DFT results

[r²SCAN+rVV10 with HSE06 band edges] P-3m1 MgBr2(0001) on Fm-3m SrO(100): valence offset (film less substrate) = -3.19 eV, conduction offset (film less substrate) = -2.51 eV
[r²SCAN+rVV10 with HSE06 band edges] Fm-3m MgO(100) on R-3m Cs2O(10-14), fit 3: valence offset (film less substrate) = -1.10 eV, conduction offset (film less substrate) = 3.32 eV